DFT results

* Ba3PtAu2Sb3 (R32): PET-OMat-S (machine-learned potential) bulk modulus 50 GPa